With r²SCAN+D4, we obtain for C₈H₁₈As₂O₄ (C2/m) an electron band mass of 4.26 m₀.